Calculated properties

When BaSiB₂O₆ (Cc) is calculated with r²SCAN, the formation energy is -2.9 eV/atom.
We ran r²SCAN on CaGa (Cmcm) and found that its density is 3.54 g/cm³, its energy above competing phases is -4 meV/atom, its cohesive energy is 3.00 eV/atom and its states at Fermi level is 0.44 per eV per atom.
We ran GGA-PBE on Sr₂B₂O₅ (P2₁) and found that its density is 3.61 g/cm³, its energy above competing phases is 8 meV/atom and its cohesive energy is 6.29 eV/atom.
When PbPdF₄ (I4/mcm) is calculated with HSE, the computed least direct gap is 3.34 eV.
We ran r2SCAN+rVV10 on TlAgLu₂Se₄ (R3̄m) and found that its volume is 25 Å³/atom.
We ran r2SCAN+U on SrLaFeGeO6 (Cm) and found that its formation energy is -2.7 eV/atom.
We ran r2SCAN+rVV10 on Ba₄Fe₂S₄I₅ (I4/m) and found that its shear modulus is 17 GPa and its Young's modulus is 43 GPa.
We ran GGA-PBE on MgTiN₂ (Pnma) and found that its formation energy is -1.3 eV/atom.
When epsilon-FeO(OH) (Pmn2₁) is calculated with r2SCAN+U, the largest altermagnetic splitting is 0.42 eV, the mean altermagnetic splitting is 0.085 eV and the lead of the best altermagnetic order over the best other is 39.1 meV per magnetic atom.
When LuSCl (Pmmn) is calculated with r2SCAN+rVV10, the net magnetic moment is 0.0 μB/atom.
We ran r2SCAN+U on CsFe₂O₄ (Cm) and found that its formation energy is -1.5 eV/atom.
We ran HSE on Li₂MgBeH₆ (P1̄) and found that its computed least direct gap is 4.53 eV.
We ran r²SCAN on GdPdAgIn (F4̄3m) and found that its formation energy is -0.6 eV/atom.
When CsAgBr₃ (I4/mmm) is calculated with r²SCAN, the formation energy is -1.1 eV/atom.
When RbNaO₂ (Pnma) is calculated with r²SCAN, the density is 3.60 g/cm³ and the cohesive energy is 2.99 eV/atom.
We ran HSE on tetragonal BiFeO₃ and found that its computed band gap is 2.8 eV.
We ran r²SCAN on Zr₂Ir (Pnma) and found that its net magnetic moment is 0.0 μB/atom.
We ran a study of an altermagnet's splitting in HSE06 (with r2SCAN+U's k-mesh correction) on La2Co2O5 (Pnma) (remark: from a coarse k-mesh) and found that its mean altermagnetic splitting in HSE06 is 0.012 eV.
We ran r2SCAN+rVV10 on ZrIBr (R3̄m) and found that its volume is 28 Å³/atom.
When AcSCl (Pnma) is calculated with r²SCAN, the density is 5.94 g/cm³, the energy above competing phases is 8 meV/atom and the cohesive energy is 5.28 eV/atom.
When ZnTe (P6422) is calculated with r2SCAN+rVV10, the shear modulus is 31 GPa and the Young's modulus is 80 GPa. Experiment gives ZnTe (F-43m) a shear modulus of 23.5 GPa. Experiment gives ZnTe (zincblende, F-43m) a Young's modulus of 64 GPa (isotropic polycrystal average).
We ran r2SCAN+rVV10 on Cs₂PbSeBr₆ (I4/m) and found that its net magnetic moment is 0.0 μB/atom.
When Zr₄N₃ (R3̄m) is calculated with r²SCAN, the density is 6.96 g/cm³, the cohesive energy is 7.00 eV/atom and the states at Fermi level is 0.60 per eV per atom.
We ran r²SCAN on TlBC₄N₄ (I4₁/a) and found that its density is 2.98 g/cm³, its energy above competing phases is 487 meV/atom and its cohesive energy is 5.58 eV/atom. In the lab, it shows a density of 2.895 g/cm³ (tetragonal, calculated from X-ray cell).
When Sc₃Ir₂PdAl₃ (P6̄2m) is calculated with r²SCAN, the net magnetic moment is 0.0 μB/atom.
We ran r²SCAN on ScTi₃S₆ (C2/m) and found that its volume is 19 Å³/atom.
When VMn₃Rh₄ (Im3̄m) is calculated with r²SCAN, the net magnetic moment is 1.8 μB/atom.
When CdFeF₅ (Immm) is calculated with r2SCAN+U, the volume is 15 Å³/atom.
When Ba₃SrTa₂O₉ (P3̄m1) is calculated with DD-r2SCANH with spin-orbit coupling, the computed band gap is 5.9 eV.
When Au2SnBr8 (C2/m) is calculated with rev-vdW-DF2, the volume is 32 Å³/atom.
We ran r²SCAN on LaTiOsO₆ (P2/m) and found that its volume is 13 Å³/atom.
When TlAuHfSe₃ (Cmcm) is calculated with r²SCAN, the volume is 26 Å³/atom.